[DFT-LDA] rutile HfO2: density = 9.634 g cm⁻³, mean distance to the closest neighbouring atom = 2.060 Å, lattice parameter a = 4.777 Å, c-axis length = 3.180 Å, mean bond length between the Hf site and its 6 nearest neighbours = 2.063 Å [lab value: HfO2 (phase not stated): density 10.108 g/cm³ (X-ray diffraction)]
[DFT-LDA] AlSb (space group F-43m, no. 216), -4.5% biaxial strain in the (001) plane: density = 4.505 g cm⁻³, mean distance to the closest neighbouring atom = 2.616 Å, smallest first-neighbour distance of antimony = 2.616 Å, longest Sb bond length in the first coordination shell = 2.616 Å, ε⊥ (normal to the (001) plane) = 4.416 % [lab value: unstrained AlSb (F-43m): density 4.26 g/cm³ (300 K)]
[DFT (PBEsol)] Al4SbAs3 (space group Amm2, no. 38): density = 3.856 g cm⁻³, mean distance to the closest neighbouring atom = 2.487 Å, lattice parameter a = 4.103 Å, lattice constant b = 8.214 Å, c-axis length = 11.61 Å, mean bond length between the Sb site and its 4 nearest neighbours = 2.603 Å
[DFT (PBE)] GaAlO3 (space group Pm-3m, no. 221): density = 4.857 g cm⁻³, mean distance to the closest neighbouring atom = 1.988 Å, lattice parameter a = 3.671 Å, mean bond length between the Ga site and its 12 nearest neighbours = 2.596 Å
[PBE+D3(BJ)] NaGaSSe (space group R3m, no. 160): density = 3.595 g cm⁻³, mean distance to the closest neighbouring atom = 2.605 Å, lattice parameter a = 3.504 Å, c-axis length = 26.55 Å, mean bond length between the Na site and its 4 nearest neighbours = 2.891 Å
[DFT (PBEsol)] cubic perovskite YAlO3: density = 5.469 g cm⁻³, mean distance to the closest neighbouring atom = 1.991 Å, lattice parameter a = 3.678 Å, mean bond length between the Y site and its 12 nearest neighbours = 2.601 Å [lab value: YAlO3 (perovskite, Pnma): density 5.35 g/cm³ (from unit-cell volume)]
[DFT (PBE)] InTi2N MAX phase: density = 6.408 g cm⁻³, mean distance to the closest neighbouring atom = 2.325 Å, lattice parameter a = 3.092 Å, c-axis length = 14.06 Å, mean bond length between the Ti site and its 3 nearest neighbours = 2.103 Å [lab value: density 6.54 g/cm³ (theoretical density from lattice parameters), a = 3.07, c = 13.97 Å (hexagonal)]
[DFT (PBE)] SrHfAu8Sb4 (space group C2/m, no. 12): density = 12.27 g cm⁻³, mean distance to the closest neighbouring atom = 2.822 Å, lattice parameter a = 15.14 Å, lattice constant b = 5.375 Å, c-axis length = 7.747 Å, interaxial angle β in the conventional cell = 90.02 deg
[DFT (PBEsol)] BaRu2Sb2S (space group P4/mmm, no. 123): density = 7.655 g cm⁻³, mean distance to the closest neighbouring atom = 2.606 Å, lattice parameter a = 4.585 Å, c-axis length = 6.345 Å, mean bond length between the Ru site and its 2 nearest neighbours = 2.293 Å
[r2SCAN+D3(BJ)] NbPtS2Se2 (space group P-6m2): density = 7.057 g cm⁻³, mean distance to the closest neighbouring atom = 2.507 Å, lattice parameter a = 3.423 Å, c-axis length = 11.82 Å, mean bond length between the Pt site and its 6 nearest neighbours = 2.523 Å
[DFT-LDA] YGa2AlN4 (space group Pm): density = 5.251 g cm⁻³, mean distance to the closest neighbouring atom = 1.927 Å, lattice parameter a = 5.212 Å, lattice constant b = 3.277 Å, c-axis length = 5.763 Å, interaxial angle β in the conventional cell = 90.20 deg
[DFT (PBE)] AlN (space group Fm-3m): density = 4.040 g cm⁻³, mean distance to the closest neighbouring atom = 2.035 Å, lattice parameter a = 4.069 Å, mean bond length between the Al site and its 6 nearest neighbours = 2.035 Å [lab value: a = 4.045 Å (rock-salt (B1), X-ray powder diffraction); AlN (phase not stated): density 3.26 g/cm³ (298 K, hexagonal)]